Computed values

## Ge₃SiO₈ (P2/m, #10)
PBE0@PBE results
calculated band-gap energy: 5.00 eV